First-principles data

Compound, Symmetry, Case, Method, Remark, Result
Ta5Sb4, I4/m, "neutral Ta vacancy (12-fold site), 27-atom cell", r2SCAN+SOC, -, N(E) within ~0.4 eV of E_F 0.426 states/eV per atom
orthorhombic Nb6Mo5Pt, Immm, "(001) slab, thickness t = 20.3 Å", r2SCAN+D3(BJ), -, surface energy 3.52 J m⁻²
orthorhombic Zr2Pd3PtSi4, C222, -, r²SCAN, -, calculated energy band gap 0.00 eV
orthorhombic InGa4Sb5, Imm2, "(100) slab, thickness t = 4.4 Å", HLE16, -, electron affinity χ 4.53 eV
hexagonal lutetium oxyselenide, P6_3/mmc, "neutral selenium vacancy, pure-element reservoirs, 30-atom supercell", SOGGA, doubtful: it includes the strain energy of another functional's geometry, energy of formation 4.34 eV
hexagonal TiIrGe, P-6m2, "(11-20) slab, thickness t = 10.6 Å", r2SCAN+SOC, doubtful: it includes the strain energy of another functional's geometry, surface energy 2.09 J m⁻²
rhombohedral NaZr2AsTe2, R-3m, "tantalum replacing zirconium, 1 out of 8", GGA-PBEsol, -, N(E) within ~0.4 eV of E_F 0.310 states/eV per atom
BaLaAgS3, P21/m, "(010) surface, 6.4 Å film", r²SCAN, -, surface energy 0.81 J m⁻²